Within DFT (PBEsol), Mn4Fe7RhSi4 (space group P-43m) is found to have a theoretical density of 7.923 g/cm³, an average distance from each atom to its closest neighbor of 2.383 angstrom, a lattice parameter a of 5.573 angstrom, an average distance between Fe and its 8 nearest neighbours of 2.406 angstrom and an average distance between Rh and its 8 nearest neighbours of 2.467 angstrom. Within hybrid DFT (HSE06), the S_Te defect (site 4 of 4) in Sn4AsTe7 (space group P-3m1) (1 in 21) is found to have a mean density of states in a window of roughly ±0.4 eV centred on EF of 0.379 states/eV per atom. Within HISS, the (10-10) surface of PbSnSSe (space group R-3m) (6.0 Å film) is found to have a calculated min. direct gap of 1.317 eV. Within HSEsol, Ni3AuSn6 (space group C2/m) is found to have a mean density of states in a window of roughly ±0.4 eV centred on EF of 0.306 states/eV per atom.